DFT results

non-crystalline SiOCN with 11 atom % H (represented by Si₄₀O₄₀N₁₈C₁₀H₁₄), one He atom | r²SCAN+rVV10 (remark: not checked against measurements; the glass is a bond-switching model) | solution energy at the lowest site (from the free gas, negative if bound, median over 5 cells): -0.04 eV | solution energy at the lowest site with zero-point energy (from the free gas, negative if bound, median over 5 cells): -0.03 eV
the reaction SiCl2CH3* → CH3* + SiCl2* on Si-terminated PtSi(011) (axes b < a < c) | rev-vdW-DF2 (remark: this method missed its lab check) | activation barrier from the adsorbed reactant: 1.35 eV
dissociation of Rh(cyclo[CCHCHCHCH])(COD)* into Rh(COD)* and cyclo[CCHCHCHCH]* on the Rh(111) surface, cod: 1,5-cyclooctadiene | r²SCAN+rVV10//rev-vdW-DF2 (remark: the same calculation in rev-vdW-DF2 missed its lab check; the slab's lower magnetic state isn't used) | activation barrier from the adsorbed reactant: 0.74 eV
neutral Si atom interacting with a neutral Ga atom in vacuum, lowest electronic state found, relative to the separate atoms | scalar-relativistic LDA (remark: not checked against measurements) | interaction energy (1.1 Å apart): 40.76 eV | interaction energy (1.2 Å apart): 26.62 eV | interaction energy (1.3 Å apart): 17.11 eV | interaction energy (1.4 Å apart): 10.54 eV | interaction energy (1.5 Å apart): 5.990 eV | interaction energy (1.6 Å apart): 2.861 eV